compound & symmetry & case & method & remark & surface energy [J/m2] \\
\hline
Co3Fe(11-20) slab & R-3m, rhombohedral & 3.7 Å film & hybrid DFT (HSE06) & doubtful: it includes the strain energy of another functional's geometry & 2.16 \\
AgZn4 & I4/m & (110) surface, 13.0 Å film & DFT (r2SCAN) & - & 1.07 \\
PtFe4(110) slab & I4/m, tetragonal & 4.6 Å film & EAM (force field) & - & 2.21 \\
NiPt2Ta(100) slab & Pmmn, orthorhombic & 6.6 Å film & r²SCAN+rVV10 & - & 2.53 \\
BiCuYb(10-10) slab & P63mc, hexagonal & 11.9 Å film & hybrid DFT (HSE06) & doubtful: it includes the strain energy of another functional's geometry & 0.94 \\
AlAuS2(101) slab & P42/m, tetragonal & 16.7 Å film & DFT (PBEsol) & - & 0.39 \\
AuGeP2(110) slab & I-42d, tetragonal & 5.9 Å film & hybrid DFT (HSE06) & doubtful: it includes the strain energy of another functional's geometry & 0.71 \\
InCu2Zr(110) slab & Fm-3m, cubic & 9.0 Å film & hybrid DFT (HSE06) & doubtful: it includes the strain energy of another functional's geometry & 1.60 \\
Ir2Ti(010) slab & Cmmm, orthorhombic & 11.8 Å film & optB88-vdW & doubtful: it includes the strain energy of another functional's geometry & 3.34 \\
In4CuAu(101) slab & P4/mmm, tetragonal & 3.7 Å film & hybrid DFT (HSE06) & doubtful: it includes the strain energy of another functional's geometry & 0.59 \\
Fe2Co & Fmmm & (001) surface, 11.9 Å film & PET-OMat-S (machine-learned potential) & - & 2.53 \\
HgS(001) slab & P42/mnm, tetragonal & 12.5 Å film & DFT (PBEsol) & - & 0.29 \\
MgAu2AgAl2 & P-3m1 & (11-20) surface, 9.0 Å film & HSE12 & doubtful: it includes the strain energy of another functional's geometry & 0.97 \\
Ir2NbTiY(100) slab & I-4m2, tetragonal & 6.5 Å film & r²SCAN+SOC & - & 2.06 \\
Th2N2Se(11-20) slab & P-3m1, trigonal & 6.0 Å film & mBEEF & doubtful: it includes the strain energy of another functional's geometry & 1.06 \\
ScTiO & P4/nmm & (110) surface, 6.6 Å film & DFT (r2SCAN) & - & 1.52 \\
Heusler AlRh2Mn(110) slab & - & 8.4 Å film & PET-OMat-S (machine-learned potential) & - & 1.98 \\
fluorite PaO2(110) slab & - & 9.5 Å film & SevenNet-l3i5 (machine-learned potential) & - & 1.13 \\
Ru5Nb2Ta(100) slab & Pbam, orthorhombic & 10.8 Å film & DFT (r2SCAN) & - & 2.98 \\
HgCd2MgTe4(11-20) slab & R3m, rhombohedral & 4.6 Å film & r²SCAN+D3(BJ)-ATM & doubtful: it includes the strain energy of another functional's geometry & 0.30 \\
InNi2Zr2(110) slab & Cmmm, orthorhombic & 11.3 Å film & BEEF-vdW & doubtful: it includes the strain energy of another functional's geometry & 1.88 \\
Zn4MgS4Te(11-20) slab & R3m, rhombohedral & 5.9 Å film & PET-MAD-S 1.6 (machine-learned potential) & - & 0.46 \\
TlCdSbBr6 & P312 & (11-20) surface, 7.1 Å film & hybrid DFT (HSE06) & - & 0.04 \\
Ga3NiY3Si2(10-10) slab & P-62m, hexagonal & 17.6 Å film & hybrid DFT (HSE06) & doubtful: it includes the strain energy of another functional's geometry & 1.09 \\